DFT results

amorphous InGaZnO4 of low density (5.53 g/cm³), In atom (neighbours O at 2.10, 2.17 and 2.28 Å; nearest metal Zn at 3.33 Å; 2.19 Å from the defect) with the most spin in its sphere at an O vacancy holding one H (charge 0; as H on metal; the missing O was bonded to 2 In and 1 Zn; nearest metals Zn at 1.9 Å, In at 2.2 Å, In at 2.2 Å, In at 3.2 Å and Zn at 3.2 Å) by HSE06 on r²SCAN geometries (remark: a learned potential made the glass; it may ionize in a larger cell; this form is never the stable one in HSE06) -> s-projected atomic spin population (PAW sphere) 0.306 electrons, α minus β p-electron population in the atom's PAW sphere 0.075 electrons, d-orbital spin population in the atom's PAW sphere -0.001 electrons
In-Ga-Zn oxide (amorphous, 1:3:6 metal atomic ratio), O atom (neighbours Ga at 1.80 Å (which has 4 O), Zn at 1.91 Å (4 O), Zn at 2.00 Å (4 O); 2.57 Å from the defect) at interstitial H (charge 0; as H on metal; nearest metals Zn at 1.7 Å, Zn at 1.7 Å, Ga at 2.5 Å, Zn at 2.9 Å and In at 3.4 Å) by LAK on r²SCAN geometries (remark: a learned potential made the glass; the structure isn't a minimum in HSE06; this form is never the stable one in HSE06) -> s-projected atomic spin population (PAW sphere) 0.002 electrons, α minus β p-electron population in the atom's PAW sphere 0.080 electrons
amorphous Ga2O3, Ga atom (neighbours O at 1.89, 1.93, 1.94 and 1.99 Å; H at 1.62 Å; nearest metal Ga at 2.78 Å; 1.62 Å from the defect) at an O vacancy holding one H (charge 0; as H on metal; the missing O was bonded to 3 Ga; nearest metals Ga at 1.8 Å, Ga at 2.0 Å, Ga at 2.2 Å, Ga at 3.2 Å and Ga at 3.3 Å) by HSE06 on r²SCAN geometries (remark: a learned potential made the glass; this form is never the stable one in HSE06) -> s-projected atomic spin population (PAW sphere) 0.023 electrons, α minus β p-electron population in the atom's PAW sphere 0.024 electrons, d-orbital spin population in the atom's PAW sphere 0.004 electrons
In-Ga-Zn oxide (amorphous, 1:2:1 metal atomic ratio), Ga atom (neighbours O at 1.85, 1.89, 2.06 and 2.08 Å; H at 1.69 Å; nearest metal Zn at 2.88 Å; 1.69 Å from the defect) at an O vacancy holding one H (charge 0; as H on metal; the missing O was bonded to 2 In, 1 Ga and 1 Zn; nearest metals In at 1.7 Å, Zn at 1.9 Å, Ga at 2.5 Å, In at 2.7 Å and Zn at 3.9 Å) by DFT (r2SCAN) (remark: a learned potential made the glass; this form is never the stable one in HSE06) -> s-projected atomic spin population (PAW sphere) 0.026 electrons, α minus β p-electron population in the atom's PAW sphere 0.029 electrons, d-orbital spin population in the atom's PAW sphere 0.008 electrons
In-Ga-Zn oxide (amorphous, 1:1:4 metal atomic ratio), O atom (neighbours Zn at 1.92 Å (which has 3 O), Zn at 1.98 Å (4 O), Zn at 2.02 Å (4 O), In at 2.20 Å (6 O); 3.52 Å from the defect) at an O vacancy (charge +1; the missing O was bonded to 4 Zn; nearest metals Zn at 2.0 Å, Zn at 2.1 Å, Zn at 2.2 Å, Zn at 3.2 Å and Zn at 3.3 Å) by DFT (r2SCAN) (remark: a learned potential made the glass; this form is never the stable one in HSE06) -> s-projected atomic spin population (PAW sphere) 0.003 electrons, α minus β p-electron population in the atom's PAW sphere 0.027 electrons
In-Ga-Zn oxide (amorphous, 1:3:2 metal atomic ratio), O atom (neighbours Ga at 1.84 Å (which has 3 O), Zn at 2.15 Å (4 O), In at 2.40 Å (6 O), In at 2.44 Å (6 O); 2.35 Å from the defect) at an O vacancy (charge +1; the missing O was bonded to 1 In and 3 Ga; nearest metals Ga at 1.6 Å, Ga at 1.8 Å, Ga at 2.3 Å, In at 2.4 Å and Ga at 3.2 Å) by HSE06 on r²SCAN geometries (remark: a learned potential made the glass; this form is never the stable one in HSE06) -> s-projected atomic spin population (PAW sphere) 0.006 electrons, α minus β p-electron population in the atom's PAW sphere 0.078 electrons
amorphous In-Ga oxide (In:Ga = 1:5), O atom (neighbours Ga at 1.84 Å (which has 4 O), Ga at 1.89 Å (3 O), Ga at 2.13 Å (4 O); 2.36 Å from the defect) at an O vacancy holding one H (charge 0; as H on metal; the missing O was bonded to 3 Ga; nearest metals Ga at 1.6 Å, Ga at 1.9 Å, Ga at 2.3 Å, Ga at 3.4 Å and Ga at 3.6 Å) by DFT (r2SCAN) (remark: a learned potential made the glass; this form is never the stable one in HSE06) -> s-projected atomic spin population (PAW sphere) 0.005 electrons, α minus β p-electron population in the atom's PAW sphere 0.057 electrons
Ga-Zn-O in the amorphous phase (Ga:Zn at. ratio 2:1), O atom (neighbours Ga at 1.83 Å (which has 3 O), Ga at 1.86 Å (4 O), Zn at 2.07 Å (4 O); 2.69 Å from the defect) at an O vacancy (charge +1; the missing O was bonded to 3 Ga; nearest metals Ga at 1.6 Å, Ga at 1.9 Å, Ga at 2.2 Å, Zn at 3.4 Å and Ga at 3.5 Å) by HSE06 on r²SCAN geometries (remark: a learned potential made the glass; this form is never the stable one in HSE06) -> s-projected atomic spin population (PAW sphere) 0.005 electrons, α minus β p-electron population in the atom's PAW sphere 0.074 electrons
In-Ga-Zn oxide (amorphous, 3:2:1 metal atomic ratio), In atom (neighbours O at 2.13, 2.15, 2.16, 2.17, 2.18 and 2.42 Å; nearest metal Ga at 2.86 Å; 5.12 Å from the defect) at an O vacancy holding one H (charge 0; as H on metal; the missing O was bonded to 1 Ga and 3 Zn; nearest metals Zn at 1.7 Å, Ga at 1.8 Å, Zn at 2.0 Å, In at 3.2 Å and Ga at 3.5 Å) by DFT (r2SCAN) (remark: a learned potential made the glass; this form is never the stable one in HSE06) -> s-projected atomic spin population (PAW sphere) 0.002 electrons, α minus β p-electron population in the atom's PAW sphere 0.002 electrons, d-orbital spin population in the atom's PAW sphere 0.002 electrons
In-Ga-Zn oxide (amorphous, 1:1:2 metal atomic ratio), O atom (neighbours Ga at 1.80 Å (which has 4 O), In at 2.12 Å (4 O), Zn at 2.17 Å (4 O), Zn at 2.32 Å (4 O); 2.92 Å from the defect) at an O vacancy (charge +1; the missing O was bonded to 1 In and 2 Zn; nearest metals Zn at 2.0 Å, Zn at 2.3 Å, In at 2.3 Å, Ga at 3.3 Å and Ga at 3.5 Å) by HSE06 on r²SCAN geometries (remark: a learned potential made the glass; it may ionize in a larger cell; this form is never the stable one in HSE06) -> s-projected atomic spin population (PAW sphere) 0.007 electrons, α minus β p-electron population in the atom's PAW sphere 0.049 electrons
amorphous Ga-Zn oxide (Ga:Zn = 1:1), O atom (neighbours Ga at 1.86 Å (which has 4 O), Ga at 1.87 Å (4 O), Zn at 2.01 Å (4 O); 2.56 Å from the defect) at interstitial H (charge 0; as H on metal; nearest metals Zn at 1.7 Å, Zn at 2.0 Å, Ga at 3.0 Å, Ga at 3.1 Å and Ga at 3.1 Å) by HSE06 on r²SCAN geometries (remark: a learned potential made the glass; this form is never the stable one in HSE06) -> s-projected atomic spin population (PAW sphere) 0.007 electrons, α minus β p-electron population in the atom's PAW sphere 0.083 electrons
Ga-Zn-O in the amorphous phase (Ga:Zn at. ratio 1:5), H atom (neighbours Zn at 1.68 Å (which has 3 O), Ga at 1.77 Å (3 O); nearest O at 2.54 and 2.74 Å) at an O vacancy holding one H (charge 0; as H on metal; the missing O was bonded to 1 Ga and 3 Zn; nearest metals Ga at 1.6 Å, Zn at 2.0 Å, Zn at 2.1 Å, Zn at 2.8 Å and Ga at 3.2 Å) by HSE06 on r²SCAN geometries (remark: a learned potential made the glass; this form is never the stable one in HSE06) -> s-projected atomic spin population (PAW sphere) 0.053 electrons